First-principles data

Task: estimate the HSE06+rVV10 on r2SCAN+rVV10 geometries result for one W atom on free-standing monolayer 1H-MoS2 with one S vacancy in the upper face (remark: the same calculation in r2SCAN+rVV10 missed its lab check; a lower state that displaces an atom of the sheet isn't counted).
Answer: binding energy at the most stable site, relative to the free atom (positive = bound) 4.92 eV and energy of the most strongly bound site measured from the adatom state on the pristine sheet -3.09 eV

Q: What does scalar-relativistic PBE0 give for an isolated neutral Ar–Ag atom pair (lowest electronic state found, head-on collision, by centre-of-mass energy) (remark: not checked against measurements)?
A: The apsis of the collision at 1 eV is 2.236 Å, the apsis of the collision at 3 eV is 1.927 Å, the apsis of the collision at 10 eV is 1.618 Å, the apsis of the collision at 30 eV is 1.344 Å, the apsis of the collision at 100 eV is 1.046 Å and the apsis of the collision at 300 eV is 0.809 Å.

Task: estimate the r2SCAN + one-dimensional multiphonon theory with HSE06 coupling result for the vacancy–F complex (V_Ge–F_i) in zinc-blende SiGe (an ordered alloy, net spin 2 μB at charge -1 and 1 μB at charge -2) (remark: the spin is unsure; one charge would lose its carrier to a band; such values missed their lab check badly, and real capture can be far faster).
Answer: direct non-radiative multiphonon capture cross-section for electrons at 300 K, defect initially in charge state -1 3.8e-18 cm²

Q: What does ωB97M-V//ωB97X-D3(BJ) give for the reactant complex of the gas-phase reaction HfCpCl3 + Si(NH2)4 → Hf(NH2)CpCl2 + SiCl(NH2)3 (singlet; second reactant: a molecular model of an amino group; surface modeled: silicon nitride) (remark: not checked against measurements)?
A: The enthalpy at 298 K with respect to the infinitely separated reactants is -130.7 kJ mol⁻¹.

Task: estimate the B2GP-PLYP-D3(BJ)//ωB97X-D3(BJ) result for the gas-phase dissociation SiEtCl → SiCl + C2H5 (remark: not checked against measurements).
Answer: bond dissociation energy (BDE) at 0 K 2.88 eV

Task: estimate the r2SCAN on r2SCAN+rVV10 geometries result for a surface Si atom (bonded to 3 Si, and to Cl of the adsorbate; 0.3 Å below the adsorbate-free surface's top heavy atom) beside reacted SiH3Cl (split into SiH3 (on Si) and Cl (on Si)) on Si(100)-p(2×2) (clean, buckled dimers) (coverage 0.85 per nm²) (remark: other products may be lower).
Answer: net Bader charge of the silicon atom in the ground state 0.66 e and Bader atomic charge q(Si) in the core-hole final state, hole charge counted -0.51 e

Task: estimate the r2SCAN ΔSCF result for an O atom (of a hydroxyl; neighbours Zn at 1.94 Å (which has 4 O), Ga at 1.94 Å (5 O); H at 0.994 Å; 0.99 Å from the defect) at interstitial H (charge -1; as a hydroxyl; nearest metals Zn at 2.4 Å, Ga at 2.5 Å, Ga at 2.7 Å, Zn at 2.9 Å and Zn at 2.9 Å) in InGaZnO4 (amorphous) (remark: a learned potential made the glass; it may ionize in a larger cell; metals trap two of the electrons, and in HSE06 such forms are almost never as stable as charge +1; without the cell's charged background, about 0.2 eV higher per unit of positive charge).
Answer: O 1s core-level binding energy shift relative to the O average in the defect-free film 1.04 eV

Q: What does DFT (r2SCAN) give for H at the (21-31) TB in hcp Ru (most stable site, one solute atom per 0.93 nm²)?
A: The shortest H-Ru distance from the solute is 1.87 Å, the Q_Bader(H solute) is -0.21 e and the V_Vor(H solute) is 9.8 Å3.

Task: estimate the HSE06-D3//r2SCAN+rVV10 result for atomic S adsorbed on β-Si3N4(0001) with 6.0 NH2 and 6.0 NH per nm² (coverage 0.67 per nm²) (remark: not checked against measurements; at best metastable, as a reacted form is lower in r2SCAN+rVV10).
Answer: adsorption energy (negative if bound) -2.02 eV

Q: What does RPBE on rescaled r2SCAN geometries give for F migration by the interstitial mechanism in WN [Pm-3m] (at rest F takes a site of N and pushes that atom out) (remark: not checked against measurements; the lowest interstitial has a host atom off its site, which may take a high barrier to reach; in the undisturbed crystal it would dissolve less, bind to vacancies much more strongly and perhaps move faster; a lower path may have been missed; reaching this path from the most stable site may cost more)?
A: The activation barrier for 3D migration neglecting zero-point vibrational energy is 4.23 eV and the migration energy E_m for three-dimensional diffusion including r2SCAN ZPE is 4.25 eV.

Q: What does PBE0-D3(BJ)/SMD//B3LYP-D4 with no outer waters and a literature proton hydration energy give for the formation of [ZrBr(OH)3(H2O)2] and H2O from [Zr(OH)4(H2O)2], Br⁻ and H⁺ in aqueous solution (remark: not checked against measurements, and ωB97M-V/SMD's mean absolute error on binding constants is 8.1 log units)?
A: The logarithm of the equilibrium constant (log_10 K) at 25 °C is 9.3.

Task: estimate the scalar-relativistic MP2 result for an isolated neutral Al–Sn atom pair (lowest electronic state found, head-on collision, by centre-of-mass energy) (remark: not checked against measurements).
Answer: apsis of the collision at 1000 eV 0.536 Å

Q: What does r2SCAN + a Boltzmann size-effect model give for Heusler MgNi2In [Fm-3m] ((111) top surface, current along [10-1], single crystal with fully diffuse surfaces) (remark: not checked against measurements; its bulk resistivity comes from a calculation that missed its lab check)?
A: The thin-film resistivity at 295 K and 5 nm thickness is 14.8 uOhm cm, the thin-film resistivity at 295 K and 10 nm thickness is 10.7 uOhm cm and the thin-film resistivity at 295 K and 20 nm thickness is 8.52 uOhm cm.

Q: What does DFT (r2SCAN) give for the Ru adatom on Al/Ru-terminated Os2Al3-type Ru2Al3(112) (ideal cut, lowest-energy termination) (remark: this method missed its lab check on pure metals' adatoms; a lower path may exist; uses lower magnetic states in which it wasn't relaxed; this ideal face wouldn't be stable in equilibrium)?
A: The migration barrier across [-110] is 1.82 eV and the effective diffusion barrier across [-110], formation energy plus migration barrier, stoichiometric crystal at 300 °C is 2.87 eV.

Q: What does HSE06 on r2SCAN geometries give for In2O3 (Ia-3) with W on 6.25% of the In sites (1.9×10²¹ cm⁻³) (periodic array of neutral dopants, site beside 6 O, at the undoped r2SCAN lattice, site symmetry 2, no spin-orbit coupling) (remark: not checked against measurements; another form is close in energy, and other methods may prefer it)?
A: The mean energy of the lowest majority-spin W d level in the conduction band (above the valence band edge) is 2.93 eV, the bottom of the lowest majority-spin W d level in the conduction band (above the valence band edge) is 2.87 eV, the top of the lowest majority-spin W d level in the conduction band (above the valence band edge) is 2.99 eV, the electron occupancy of the lowest spin-up (majority) W d level in the conduction band is 100 % and the share on W of the lowest majority-spin W d level in the conduction band is 72 %.

Q: What does hybrid DFT (HSE06) give for a substitutional chlorine impurity (Cl_O) in amorphous In-Ga-Zn-O of composition In:Ga:Zn = 2:3:1 (at an O site originally bonded to Ga at 1.84 Å, Ga at 1.85 Å, In at 2.16 Å, Fermi level at the conduction band minimum, against ½Cl2 and ½O2) (remark: a learned potential made the glass; not checked against measurements; one site in one model; the ion has left its site, so it's more like an interstitial near a neutral vacancy)?
A: The charged-state formation energy (q = -1) is 3.00 eV.

Task: estimate the DFT (r2SCAN) result for wurtzite GaN co-doped with Mg (16.7% of cation sites) and Ge (16.7% of cation sites) (stress-free, one quasi-random Ga32Mg8Ge8N48 cell) (remark: not checked against measurements).
Answer: k_t² 2.0 %

Q: What does HSE06-D3(BJ)//r2SCAN+rVV10 give for the reaction H* + H* → H2(g) (recombinative desorption) at neighbouring atoms of two dimers in one row (Si-H and Si-H) on H-covered Si(001)-2×1, with one Sb atom just under the site (2.36 nm² cell) (remark: r2SCAN+rVV10 missed its lab check on barriers; its electronic state is in doubt)?
A: The E_a is 1.49 eV and the E_a,rev (from adsorbed products) is 0.43 eV.

Q: What does HSE06 on r2SCAN geometries give for an O atom (bonded to 3 In and 1 Zn; 3.93 Å from the defect) at interstitial H (charge -1; as a hydroxyl; nearest metals In at 2.5 Å, Zn at 2.7 Å, In at 2.7 Å, In at 2.8 Å and Zn at 3.1 Å) in amorphous In-Ga-Zn oxide (In:Ga:Zn = 3:1:1) (remark: such values missed their lab check; a learned potential made the glass; it may ionize in a larger cell; metals trap two of the electrons, and in HSE06 such forms are almost never as stable as charge +1; the sign means little, as η is near 1)?
A: The C_Q(¹⁷O) is 2.17 MHz.

Q: What does DFT (PBEsol) give for the Ti adatom on Mn5Si3-structured Ti5Si3(10-11) with mixed Si–Ti termination (ideal cut, lowest-energy termination) (remark: not checked against measurements; uses lower magnetic states in which it wasn't relaxed)?
A: The E_form^eff (T = 300 °C, vs. bulk crystal at exact stoichiometry) is 0.16 eV.

Task: estimate the r2SCAN-D4//ωB97X-D3(BJ) result for gaseous RuF3(NH2)⁺ (doublet, cation of: amidotrifluororuthenium).
Answer: E_elec(S = 3/2) − E_elec(S = 1/2) 0.29 eV

Task: estimate the r2SCAN+rVV10 result for a shorted capacitor of wurtzite Al0.75Y0.25N (0001) between Cu(111) electrodes (8 cation planes thick, ordered alloy with zigzag chains of the rarer cation, fcc Cu strained to fit the film, abrupt single-domain model) (remark: not checked against measurements).
Answer: internal electric field along the film normal (positive along the polarization) 0.6 MV/cm

Task: estimate the DD-PBE0 on HSE06 geometries result for Co on Ga's site in wurtzite GaN [P63mc] (charge -1, spin 3/2, about C3v symmetry, nucleus: Ga with 4 N at 1.91 to 1.96 Å, 3.18 Å from the atom with the most spin, mean of 6 alike).
Answer: ⁶⁹Ga quadrupolar coupling constant C_Q -12.9 MHz and Voronoi spin population of the atom 0.005 electrons

Q: What does HSE06-D3(BJ)//r2SCAN+rVV10 give for the reaction Ga* + 3 F* + Hhfac(g) → Ga vacancy + GaF2(hfac)(g) + HF(g) at a top Ga atom (originally bonded to 3 F and 2 O) on fluorinated β-Ga2O3(010) with 11.6 F/nm² (1.37 nm² cell) (remark: r2SCAN+rVV10 missed its lab check on which materials etch; the surface is metastable, as it has a lower form)?
A: The overall reaction energy per atom removed is 3.53 eV.

Q: What does RPBE//rev-vdW-DF2 give for Cl abstraction from SiCl3OC(CH3)(CHC(CH3)(O))* by the Ru/Si-terminated CsCl-type RuSi(110) surface to give SiCl2OC(CH3)(CHC(CH3)(O))* and Cl* (remark: not checked against measurements; a lower, chelated state may have been missed)?
A: The reaction energy with each species adsorbed separately is -0.68 eV.

Q: What does DFT (r2SCAN) give for an In atom (bonded to 6 O; 3.58 Å from the defect) at interstitial H (charge -1; as H on metal; nearest metals In at 1.9 Å, In at 2.0 Å, In at 2.8 Å, In at 2.8 Å and In at 3.3 Å) in In2O3 (amorphous) (remark: not checked against measurements; a learned potential made the glass; usually not the lowest form at this charge; without the cell's charged background, about 0.2 eV higher per unit of positive charge; with the core hole its sign may differ)?
A: The initial-state In 1s core-level binding energy shift relative to the In average in the defect-free film is -0.18 eV and the initial-state In 1s core-level binding energy shift relative to the same atom in the defect-free structure is 0.00 eV.

Q: What does ωB97M-V//ωB97X-D3(BJ) give for the gas-phase dissociation SnMe3(OCH2CF3)⁻ → SnMe3 + OCH2CF3⁻ (remark: not checked against measurements; the ion is at best metastable; a dipole-bound anion wouldn't show in this basis)?
A: The E_diss at 0 K is 1.29 eV.

Task: estimate the DFT (r2SCAN) result for interstitial Re in amorphous TaN (relaxed from the largest voids, mean over sites) (remark: a learned potential made the glass).
Answer: Bader effective charge of Re at its stable site, positive for electron loss -0.01 e, V_Bader(Re) at the energy minimum 17.9 Å3, atomic magnetic moment of Re at a local energy minimum 0.0 μB and nearest-neighbour distance from Re at its equilibrium position 2.07 Å

Task: estimate the ωB97M-V//ωB97X-D3(BJ) result for the gas-phase dissociation YCl2(NEtMe)⁻ → YCl2 + NEtMe⁻ (remark: not checked against measurements).
Answer: E_diss at 0 K 4.16 eV

Task: estimate the ωB97M-V/C-PCM//B3LYP-D4 result for Si–O bond scission by the OH⁻ ion in water for the SiH2(OH)–OSiH3 cluster model of hydrogen silsesquioxane (HSQ) (3 further explicit waters, etchant at 1 mol/L, associative path) (remark: this method missed its lab check).
Answer: G(reactant complex) − G(separated reactants) at 25 °C -13.4 kJ mol⁻¹, ΔG‡(TS1) relative to separated reactants (Si–O formation + 2 H transfers, 25 °C) 26.2 kJ mol⁻¹, Gibbs free energy of the intermediate (adduct) relative to the separated reactants at 25 °C -0.3 kJ mol⁻¹, Gibbs free energy of TS2 (Si–O bond cleavage) relative to the separated reactants at 25 °C 14.0 kJ mol⁻¹ and relative free energy of the product complex (PC) at 25 °C, with the sum of the isolated reactants set to zero -17.9 kJ mol⁻¹

Task: estimate the PBE0-D3(BJ)/SMD//B3LYP-D4 result for the reaction in water in which HO2⁻ oxidizes the Si-H bond of Si(GeH3)F2-H (a molecular model of SiGe) (3 further explicit waters, etchant at 1 mol/L, multistep oxidation) (remark: this method missed its lab check; no saddle was found, so a constrained structure stands in for it).
Answer: activation free energy from the separated reactants to the first transition state (Si–O bond formation) at 25 °C 30.5 kJ mol⁻¹

Task: estimate the r2SCAN+rVV10 result for a free-standing Hf0.5Zr0.5O2 slab (parent phase: monoclinic P21/c, orientation: (110), cation layers: 8) (Hf and Zr in alternate planes, at -1.5% biaxial strain, bare) (remark: not checked against measurements).
Answer: CN_eff (cation layer 1 from the higher-E_vac side) 5.4, CN_eff (cation layer 2 from the higher-E_vac side) 6.6, CN_eff (cation layer 3 from the higher-E_vac side) 6.8, CN_eff (cation layer 4 from the higher-E_vac side) 6.8, CN_eff (cation layer 5 from the higher-E_vac side) 6.8 and CN_eff (cation layer 6 from the higher-E_vac side) 6.8